First-principles data

* bare Cu(100), ordered monolayer of the amine C4H11N (R-NH2 → RNH2*, R = butyl), 5.26 molecules per nm², 2 per cell: r²SCAN+rVV10 on rev-vdW-DF2 geometries (remark: this kind of calculation missed its lab check; such changes were mostly too negative) ΔWF upon coating -3.03 eV
* clean alpha-Al$_{2}$O$_{3}$ (0001), ordered monolayer of the thiol C2H6S (R-SH → RS* + H*, R = ethyl, H* on a surface anion), 2.56 molecules/nm², 1 per cell: optB88-vdW on rev-vdW-DF2 geometries (remark: this kind of calculation missed its lab check; such changes were mostly too negative) WF shift vs. uncoated substrate (flat-band vacuum-level step) 1.28 eV
* bare anatase TiO$_{2}$(101) slab, ordered monolayer of the carboxylic acid C9H18O2 (R-COOH → RCOO* + H*, R = octyl, H* on a surface anion), 3.45 molecules/nm², 2 per cell: r²SCAN+rVV10 on rev-vdW-DF2 geometries (remark: this kind of calculation missed its lab check; such changes were mostly too negative; protons moved, so the layer isn't quite the equation's product) WF shift vs. uncoated substrate (flat-band vacuum-level step) -1.51 eV
* pristine (-111) facet of monoclinic-phase HfO$_{2}$, ordered monolayer of the thiol C11H24S (R-SH → RS* + H*, R = undecyl, H* on a surface anion), 2.29 molecules/nm², 1 per cell: rev-vdW-DF2 (remark: this kind of calculation missed its lab check; such changes were mostly too negative) WF shift vs. uncoated substrate (flat-band vacuum-level step) -0.80 eV